Task: estimate the r2SCAN shifted to the HSE06 gap result for K2Ca2OsO6 [C2/m, No. 12].
Answer: refractive index n (λ → ∞) 2.10, optical permittivity ε_opt 4.42, n at 589 nm 1.69, long-wavelength birefringence 0.464, optical birefringence at 589 nm 0.885 and optical absorption edge at 1 μm⁻¹ (direct transitions only) 1.54 eV

Task: estimate the r2SCAN+U result for BiCoSbO6 [P42nm, No. 102].
Answer: elastic shear modulus 78.8 GPa, E-modulus 205 GPa, Poisson's ratio 0.30, ρ 7.45 g/cc, inverse volume compressibility 168 GPa and universal elastic anisotropy (A_U) 1.5